Computed values

Formula, Symmetry, Case, Method, "Computed direct gap Eg,dir [eV]"
Mg2SrBa3Si4O14, Cm, +2% uniaxial deformation along [010], r²SCAN, 5.238